Simulation summary

low-density a-InGaZnO$_4$ (ρ = 5.53 g/cm³), O atom (bonded to 1 In, 1 Ga and 2 Zn; 3.20 Å from the defect) at interstitial H (charge +1; as a hydroxyl; nearest metals Ga at 2.4 Å, Ga at 2.6 Å, Zn at 2.6 Å, Zn at 2.9 Å and Ga at 3.0 Å) by HSE06 on r2SCAN geometries (remark: such values missed their lab check; a learned potential made the glass) -> quadrupole coupling C_Q of ¹⁷O 2.64 MHz